First-principles data

[r²SCAN with HSE06 band edges] Ni₂Si/Si (110) Schottky junction, with interfacial Se (remark: this method failed its lab check): n-type barrier height = 0.42 eV, p-type barrier height = 0.69 eV
[r²SCAN+rVV10] Ge₂Sb₂Te₅ (0001) [P3̄m1] with a VN (100) [Fm3̄m] overlayer (remark: this method failed a lab check: work of separation): ideal work of separation = 0.51 J m⁻²
[DFT-r2SCAN] ZrRh3 on GaSb(110): specific interfacial energy = 0.22 J m⁻²
[r²SCAN+rVV10] Pt (110) [Fm3̄m] with an Y₂O₃ (110) [Ia3̄] overlayer (remark: this method missed its lab check): clamped-ion relative permittivity of the film in the thickness direction = 3.78